Calculated properties

MGGAC predicts that a Se-on-vanadium substitution (Se_V) in monoclinic calcium metavanadate (#12) (1 of 6 replaced) has a net spin moment of the cell of 0.985 μB and a largest spin moment on one atom of 0.205 μB.

DFT-PBEsol predicts that S substituting for P (site 2 of 3) in Cu4P3Se4 (P-1) (1 in 12) (remark: doubtful: the moment doesn't fit the electron count, so bands are partly filled on this k-mesh) has a net spin moment of the cell of 0.835 μB and a largest spin moment on one atom of 0.260 μB.

DFT-PBEsol predicts that a neutral K-on-Pb antisite in KPbP (P63mc) (24-atom cell) (remark: doubtful: the moment doesn't fit the electron count, so bands are partly filled on this k-mesh) has a net spin moment of the cell of 0.778 μB and a largest spin moment on one atom of 0.193 μB.

DFT-PBEsol predicts that a neutral As interstitial (As_i) in orthorhombic ordered GaAs0.125Sb0.875 (#38) (32-atom supercell) (remark: doubtful) has a net spin moment of the cell of 0.333 μB and a largest spin moment on one atom of 0.093 μB.

DFT (LDA) gives a Ca-on-Y substitution (CaY) in cubic strontium yttrium oxide (#227) (1 of 8 replaced) (remark: doubtful: the moment doesn't fit the electron count, so bands are partly filled on this k-mesh) a net spin moment of the cell of 0.707 μB and a largest spin moment on one atom of 0.071 μB.

MS1 gives a Se-on-Cl substitution (SeCl) in orthorhombic LiH2OCl (#51) (1 of 8 replaced) a net spin moment of the cell of 1 μB and a largest spin moment on one atom of 0.519 μB.

WC gives a neutral In monovacancy (VIn) in orthorhombic ordered YSc0.5In0.5N2 (#65) (32-atom supercell) (remark: doubtful: the moment doesn't fit the electron count, so bands are partly filled on this k-mesh) a net spin moment of the cell of 1.742 μB and a largest spin moment on one atom of 0.249 μB.

WC gives neutral antisite P on the S sublattice (PS) (site 1 of 3) in gamma-lithium thiophosphate (32-atom supercell) a net spin moment of the cell of 1 μB and a largest spin moment on one atom of 0.277 μB.

DFT (LDA) predicts that a Bi-on-Ti substitution (BiTi) in rhombohedral TiSe2O6 (#146) (1 of 4 replaced) (remark: doubtful) has a net spin moment of the cell of 0.410 μB and a largest spin moment on one atom of 0.050 μB.

DFT-PBEsol predicts that Sb substituting for Ag in α-AgGaO2 (R-3m) (1 in 7) (remark: doubtful) has a net spin moment of the cell of 0.317 μB and a largest spin moment on one atom of 0.058 μB.

BEEF-vdW gives a neutral Cl interstitial (Cl_i) in monoclinic MgMnBi2S4Cl2 (#12) (30-atom supercell) (remark: not the ground state) a net spin moment of the cell of 14 μB and a largest spin moment on one atom of 4.298 μB.

r2SCAN+D3(BJ)-ATM predicts that a vanadium-on-Hf substitution in triclinic HfAt4 (#2) (1 of 6 replaced) has a net spin moment of the cell of 1 μB and a largest spin moment on one atom of 1.770 μB.

AM05 predicts that a neutral Zn vacancy in MgCdZnSe3 (Cm) (36-atom cell) (remark: doubtful: the moment doesn't fit the electron count, so bands are partly filled on this k-mesh) has a net spin moment of the cell of 1.645 μB and a largest spin moment on one atom of 0.177 μB.

r2SCAN+D4 predicts that a neutral K monovacancy (VK) (14-fold site) in orthorhombic K5AgO2Cl2 (#65) (30-atom supercell) has a net spin moment of the cell of 1 μB and a largest spin moment on one atom of 0.180 μB.

PBEsol+D3 gives a neutral Bi monovacancy (VBi) in monoclinic NaLi2LaBi2 (#12) (24-atom supercell) (remark: doubtful: the moment doesn't fit the electron count, so bands are partly filled on this k-mesh) a net spin moment of the cell of 0.624 μB and a largest spin moment on one atom of 0.117 μB.

DFT-r2SCAN predicts that an Au-on-Ni substitution (AuNi) in orthorhombic CoNi2Cu3Al6 (#65) (1 of 4 replaced) (remark: doubtful) has a net spin moment of the cell of 1.562 μB and a largest spin moment on one atom of 0.943 μB.

MS-B86bl gives a Mn-on-Sb substitution (MnSb) (site 4 of 4) in monoclinic Sb4Te3 (#12) (1 of 24 replaced) (remark: doubtful: the moment doesn't fit the electron count, so bands are partly filled on this k-mesh) a net spin moment of the cell of 4.228 μB and a largest spin moment on one atom of 4.274 μB.

DFT-r2SCAN predicts that a Ni-on-Cr substitution (NiCr) (site 1 of 2) in rhombohedral CaCr2HfO6 (#146) (1 of 8 replaced) has a net spin moment of the cell of 0.003 μB and a largest spin moment on one atom of 2.494 μB.

vdW-DF2 predicts that a neutral Si monovacancy (VSi) in monoclinic Zn2SnSi2O8 (#12) (26-atom supercell) (remark: doubtful: the moment doesn't fit the electron count, so bands are partly filled on this k-mesh) has a net spin moment of the cell of 3.517 μB and a largest spin moment on one atom of 0.603 μB.

DFT-PBEsol gives a Ru-on-Bi substitution (RuBi) (6-fold site) in triclinic bismuth dioxide (#2) (1 of 12 replaced) a net spin moment of the cell of 3 μB and a largest spin moment on one atom of 1.426 μB.

r2SCAN+D3(BJ) predicts that a N-on-O substitution (NO) (site 2 of 2) in rhombohedral Na2TiTeO6 (#146) (1 of 18 replaced) has a net spin moment of the cell of 1 μB and a largest spin moment on one atom of 0.718 μB.

DFT-PBEsol gives Bi substituting for S (site 1 of 4) in RbSbS2 (P-1) (1 in 16) a net spin moment of the cell of 1 μB and a largest spin moment on one atom of 0.323 μB.

DFT-r2SCAN gives a neutral P monovacancy (VP) in trigonal BaTiP2S8 (#147) (36-atom supercell) a net spin moment of the cell of 1 μB and a largest spin moment on one atom of 0.228 μB.

DFT-PBEsol predicts that a Cd-on-Si substitution (CdSi) in cubic SiC2N4 (#224) (1 of 4 replaced) has a net spin moment of the cell of 1.987 μB and a largest spin moment on one atom of 0.164 μB.

r2SCAN+D3(BJ) gives neutral antisite Mg on the S sublattice (MgS) in monoclinic NaMgSO4F (#15) (32-atom supercell) a net spin moment of the cell of 2 μB and a largest spin moment on one atom of 0.640 μB.

rev-vdW-DF2 predicts that a Cl-on-O substitution (ClO) in trigonal SrRu2O6 (#162) (1 of 18 replaced) has a net spin moment of the cell of 1.065 μB and a largest spin moment on one atom of 0.543 μB.

r2SCAN+D3(BJ) gives a neutral Sb monovacancy (VSb) (site 2 of 3) in rhombohedral ordered GaP0.125As0.5Sb0.375 (#160) (48-atom supercell) (remark: doubtful) a net spin moment of the cell of 0.375 μB and a largest spin moment on one atom of 0.050 μB.

DFT-PBEsol predicts that an In-on-Pb substitution (InPb) in rhombohedral FrPbF3 (#161) (1 of 6 replaced) has a net spin moment of the cell of 1 μB and a largest spin moment on one atom of 0.376 μB.

DFT-HSE06 gives a Fe-on-Cu substitution (FeCu) in delafossite ScCuO2 (#166) (1 of 7 replaced) a net spin moment of the cell of 3 μB and a largest spin moment on one atom of 3.082 μB.

DFT-PBEsol gives a Sb-on-Te substitution (SbTe) in rhombohedral ordered Hg0.5Zn0.5Se0.75Te0.25 (#160) (1 of 4 replaced) (remark: doubtful: the moment doesn't fit the electron count, so bands are partly filled on this k-mesh) a net spin moment of the cell of 0.636 μB and a largest spin moment on one atom of 0.120 μB.

DFT-PBEsol predicts that neutral antisite Au on the I sublattice (AuI) (site 1 of 2) in monoclinic RbAuI4O12 (#5) (36-atom supercell) has a net spin moment of the cell of 2 μB and a largest spin moment on one atom of 0.659 μB.

AK13 gives a S-on-O substitution (SO) in rhombohedral CdCoC2O6 (#148) (1 of 24 replaced) a net spin moment of the cell of 12 μB and a largest spin moment on one atom of 2.758 μB.